First-principles data

We ran TASK on r2SCAN geometries on substitutionally Sb-doped MgZnO$_2$ (Pmc21, 12.5% of Mg sites, 2.6×10²¹ cm⁻³) (ordered alloy, periodic array of neutral dopants, at the undoped r2SCAN lattice, site symmetry m, no spin-orbit coupling) (remark: not checked against measurements; the host is distorted throughout the cell; another form is close in energy, and other methods may prefer it; the conduction band edge is ill-defined) and found that its doping-induced shift of the lowest level of the split conduction band edge (minority spin) is -3.239 eV, its spectral wt. (lowest CB-edge sublevel, minority spin) is 21 %, its change in energy with doping of the next-to-lowest level split from the bottom of the conduction band, for minority spin is 0.670 eV and its spectral weight of the second-lowest-energy component of the split conduction band minimum in the minority-spin channel is 72 %. When InGaZnO$_4$ in the R3m structure with 11.1% Te occupancy of the In positions (dopant density 1.4×10²¹ cm⁻³) (crystal with Ga and Zn in separate layers, periodic array of neutral dopants, at the undoped r2SCAN lattice, site symmetry m, no spin-orbit coupling) is calculated with TASK on r2SCAN geometries (remark: not checked against measurements; another form is close in energy, and other methods may prefer it), the doping-induced shift of the lowest level of the split conduction band edge is -2.145 eV, the spectral weight of the lowest sublevel of the split CBM is 16 %, the shift of the second-lowest split CBM level upon doping is 0.193 eV and the spectral weight of the first excited sublevel of the split conduction band minimum (CBM) is 80 %. We ran r²SCAN on ZnO (P63mc) with Bi on 6.25% of the Zn sites (2.6×10²¹ cm⁻³) (periodic array of neutral dopants, at the undoped r2SCAN lattice, no spin-orbit coupling) (remark: not checked against measurements) and found that its doping-induced shift of the lowest level of the split conduction band edge is -1.848 eV, its spectral weight of the lowest sublevel of the split CBM is 29 %, its shift of the second-lowest split CBM level upon doping is 0.650 eV and its spectral weight of the first excited sublevel of the split conduction band minimum (CBM) is 59 %. When P3̅m1 HfS$_2$ with N at 6.2×10²⁰ cm⁻³ on 2.08% of S sites (bulk layered crystal, periodic array of neutral dopants, at the undoped r2SCAN+rVV10 lattice, no spin-orbit coupling) is calculated with r2SCAN on r2SCAN+rVV10 geometries (remark: not checked against measurements), the doping-induced shift of the lowest level of the split conduction band edge is -0.041 eV, the spectral weight of the lowest sublevel of the split CBM is 65 %, the shift of the second-lowest split CBM level upon doping is 0.325 eV, the spectral weight of the first excited sublevel of the split conduction band minimum (CBM) is 20 %, the energy shift upon doping of the third-lowest level of the split conduction band minimum is 0.528 eV and the spectral weight of the third-lowest component of the split conduction band edge is 11 %.